DFT results

## gas-phase reaction SnMe3(SiCl3) → SnMe3 + SiCl3
CCSD(T)//PBE0-D3(BJ) results
bond dissociation enthalpy at 298 K: 295.1 kJ/mol

## H-terminated Ge(100)-(2×1) (one H per dimer atom), band of the C-H stretch of CH2 bonded to C and N (the higher in wavenumber of 2 such; one mode per cell) at the reacting site after the step Ge-H* + Hf(NEtMe)4 → Ge-Hf(NEtMe)3* + HNEtMe, 1.3 nm² surface cell
DFT-PBEsol results
remark: not checked against measurements; the product may have lower forms; rough, from few k-points
total in-plane IR intensity per cell (both components added): 12 km/mol

## surface reaction CH2CHCH2_ads → CH2CHCH_ads + H_ads on single-crystal Ni(111)
harmonic transition-state theory on r2SCAN+rVV10//rev-vdW-DF2 results
remark: the same calculation in rev-vdW-DF2 missed its lab check on barriers
log10 k_f(200 °C) in s⁻¹: 7.9
log10 k_f(300 °C) in s⁻¹: 8.8
log10 k_f(400 °C) in s⁻¹: 9.4
log10 of the reverse rate constant in s⁻¹ at 300 °C, per site at unit coverages: 8.3

## amorphous In-Ga-Zn oxide (In:Ga:Zn = 1:2:1), O atom (bonded to 2 In, 1 Ga and 1 Zn at 1.89 to 2.64 Å), defect-free, quenched sample 4
LAK on r2SCAN geometries results
remark: such values missed their lab check; a learned potential made the glass
oxygen-17 quadrupolar coupling C_Q: 4.78 MHz